DFT results

At the r²SCAN level, hexagonal LaNi2Au3 in P6/mmm shows a principal EFG component V_zz at the Au site of -21.5 ×10²¹ V/m², an asymmetry parameter of the electric field gradient at Au of 0.97, an unsigned quadrupole coupling constant (QCC) of Au of 285 MHz and a highest Au NQR frequency of 163 MHz.